Simulation summary

compound  space group  functional  remark  result
Ta₃N  Immm  rev-vdW-DF2  -  magnetic moment per atom 0.00 μB/atom
Cu6ZnGe2  P-62m  r²SCAN  -  principal plasma energy ratio ħω_p,mid/ħω_p,max 1; solar absorptance of a flat surface 27 %; luminous transmittance in daylight (10 nm film) 22 %; localised surface plasmon Q factor (−ε1/ε2) for 633 nm light 0.58; reflectance R at λ = 633 nm 65 %; difference in %R between polarizations (λ = 633 nm) 24 points
In₄As₃Se  I4̄2m  r²SCAN+rVV10  -  bulk modulus K 50 GPa
Be₂SnP₂Se  I4̄m2  r²SCAN  -  bulk modulus K 79 GPa
ErLuO2(O2)  Cm  r²SCAN  -  bulk modulus K 173 GPa
Rb₃Ca₂VMo₂O₁₂  C2/c  Boltzmann equation in the hybrid HSE06  -  κC/(κP + κC) at room temperature (phonon BTE, HSE06) 45.63 %; anisotropy factor κ_lat(max)/κ_lat(min) at room temperature from the BTE with the HSE06 hybrid functional 1.56; smallest principal value of the HSE06 BTE lattice thermal conductivity tensor at room temperature 0.69 W m-1 K-1; mean ratio of phonon linewidth to phonon frequency at room temperature from the Boltzmann equation with HSE06 force constants 5.02 %; average lattice thermal conductivity at room temperature (HSE06) 0.85 W m-1 K-1
K₃(O₂)Br  P4/mmm  the Bethe-Salpeter equation for an X-ray absorption spectrum (on r²SCAN's bands)  -  BSE absorption cross-section at the first O K-edge peak 5.49 Mb
CaNd6Sc7Te14  R-3  r²SCAN  4f levels left out  calculated Eg 0.00 eV